DFT results

Al(111) (clean surface), surface Al atom (bonded to 9 Al, and to O of the adsorbate; 0.2 Å above the adsorbate-free surface's top heavy atom) beside intact adsorbed Si(OEt)4, coverage 0.91 per nm² by r2SCAN on r2SCAN+rVV10 geometries -> Bader atomic charge q(Al) in the electronic ground state 0.37 e, final-state partial charge on Al from Bader analysis, including the charge of the core hole -0.88 e
amorphous gallium zinc oxide with an atomic Ga:Zn ratio of 1:5, Ga atom (bonded to 4 O; 3.59 Å from the defect) at interstitial H (charge -1; as a hydroxyl; nearest metals Ga at 2.3 Å, Zn at 2.6 Å, Zn at 2.7 Å, Ga at 2.7 Å and Ga at 3.4 Å) by DFT (r2SCAN) (remark: such values missed their lab check; a learned potential made the glass; metals trap two of the electrons, and in HSE06 such forms are almost never as stable as charge +1) -> ⁷¹Ga C_Q -17.6 MHz, electric field gradient asymmetry parameter 0.88
ZrO<sub>2</sub>:Nd (6.25 cat%) in the monoclinic P21/c phase with compensating V_O on 1.56% of sites, clamped to the polar phase's (111) plane at +2% biaxial strain, in its own lowest orientation, one quasi-random Zr30Nd2O63 cell by HSE06 on r2SCAN+rVV10 geometries (remark: not checked against measurements; 4f levels left out) -> HOMO energy relative to the polar Pca2_1 film, anion-aligned -0.17 eV, ΔE<sub>CBM</sub> vs polar Pca21 film (anion alignment) -0.05 eV
w-AlN, interstitial carbon, charge +1, Cs symmetry, local vibrational mode: the only one, mainly a stretch of N-C by HSE06 at r2SCAN's lattice -> ν<sub>harm</sub> 1820 1/cm